Q: What does DD-RSH-CAM give for an iron interstitial in Cu2O [Pn-3m] (remark: this charge state isn't settled)?
A: The d_min(Fe–O), q = +1 is 1.89 Å.

Task: estimate the DD-RSH-CAM result for iron at the germanium position in quartz-type GeO2.
Answer: d_min(Fe–O), q = -1 1.84 Å and Fe off-site displacement, q = -1 0.09 Å

Task: estimate the DFT-HSE06 result for Fe on Hf's site in HfSiO4 [I41/amd] (remark: this charge state isn't settled).
Answer: d_min(Fe–O), q = 0 2.00 Å, Fe off-site displacement, q = 0 0.23 Å, d_min(Fe–O), q = -1 2.08 Å, Fe off-site displacement, q = -1 0.01 Å, d_min(Fe–O), q = -2 2.13 Å and Fe off-site displacement, q = -2 0.16 Å

Q: What does DD-RSH-CAM give for Fe on Zr's site in HfZrO4 [Cmmm] (remark: this charge state isn't settled)?
A: The d_min(Fe–O), q = +2 is 1.93 Å, the Fe off-site displacement, q = +2 is 0.00 Å, the d_min(Fe–O), q = +1 is 1.93 Å, the Fe off-site displacement, q = +1 is 0.24 Å, the d_min(Fe–O), q = -2 is 2.14 Å and the Fe off-site displacement, q = -2 is 0.00 Å.

Task: estimate the DFT-r2SCAN result for iron at the magnesium position in normal spinel MgAl2O4.
Answer: d_min(Fe–O), q = +2 1.82 Å, Fe off-site displacement, q = +2 0.01 Å, d_min(Fe–O), q = +1 1.89 Å, Fe off-site displacement, q = +1 0.00 Å, d_min(Fe–O), q = 0 1.97 Å and Fe off-site displacement, q = 0 0.00 Å

Q: What does DFT-HSE06 give for iron at the magnesium position in MgO [Fm-3m]?
A: The d_min(Fe–O), q = -1 is 2.22 Å and the Fe off-site displacement, q = -1 is 0.00 Å.

Q: What does DFT-HSE06 give for Fe on Ti's site in tetragonal PbTiO3 [P4mm] (remark: this charge state isn't settled)?
A: The d_min(Fe–O), q = -1 is 1.81 Å, the Fe off-site displacement, q = -1 is 0.10 Å, the d_min(Fe–O), q = -2 is 1.90 Å, the Fe off-site displacement, q = -2 is 0.20 Å, the d_min(Fe–O), q = -4 is 1.91 Å and the Fe off-site displacement, q = -4 is 0.23 Å.

Task: estimate the DFT-HSE06 result for iron at the silicon position in low quartz (SiO2).
Answer: d_min(Fe–O), q = -2 1.94 Å and Fe off-site displacement, q = -2 0.16 Å

Task: estimate the DFT-HSE06 result for an iron interstitial in anatase TiO2 [I41/amd] (remark: this charge state isn't settled).
Answer: d_min(Fe–O), q = +6 1.71 Å, d_min(Fe–O), q = +4 1.78 Å, d_min(Fe–O), q = +3 1.91 Å and d_min(Fe–O), q = +2 1.98 Å

Q: What does DD-RSH-CAM give for an iron interstitial in ZnInGaO4 [R3m] (remark: the guest may have taken a host atom's site; this charge state isn't settled)?
A: The d_min(Fe–O), q = +3 is 1.85 Å.

Task: estimate the DFT-HSE06 result for Fe on Ga's site in β-Ga2O3 [C2/m] (on the 4i site with 6 O neighbours at a mean 2.00 Å).
Answer: d_min(Fe–O), q = -1 2.00 Å and Fe off-site displacement, q = -1 0.02 Å

Q: What does DFT-HSE06 give for iron at the tin position in alpha-SnO?
A: The d_min(Fe–O), q = 0 is 2.00 Å and the Fe off-site displacement, q = 0 is 0.60 Å.

Q: What does DFT-HSE06 give for iron at the aluminum position in α-Al2O3 [R-3c]?
A: The d_min(Fe–O), q = -1 is 1.94 Å, the Fe off-site displacement, q = -1 is 0.12 Å, the d_min(Fe–O), q = -2 is 2.01 Å and the Fe off-site displacement, q = -2 is 0.23 Å.

Task: estimate the DD-RSH-CAM result for Fe on Sn's site in rutile SnO2 [P42/mnm] (remark: this charge state isn't settled).
Answer: d_min(Fe–O), q = -1 2.05 Å and Fe off-site displacement, q = -1 0.00 Å

Q: What does DFT-HSE06 give for iron at the indium position in cubic In2O3 (site 8a, first coordination shell 6 × O, average site–O distance 2.18 Å) (remark: this charge state isn't settled)?
A: The d_min(Fe–O), q = +2 is 1.91 Å, the Fe off-site displacement, q = +2 is 0.00 Å, the d_min(Fe–O), q = +1 is 1.89 Å, the Fe off-site displacement, q = +1 is 0.00 Å, the d_min(Fe–O), q = 0 is 2.08 Å and the Fe off-site displacement, q = 0 is 0.00 Å.

Task: estimate the DFT-HSE06 result for iron at the hafnium position in t-HfO2 (remark: this charge state isn't settled).
Answer: d_min(Fe–O), q = +2 1.64 Å, Fe off-site displacement, q = +2 0.01 Å, d_min(Fe–O), q = +1 1.79 Å, Fe off-site displacement, q = +1 0.36 Å, d_min(Fe–O), q = -1 1.94 Å and Fe off-site displacement, q = -1 0.01 Å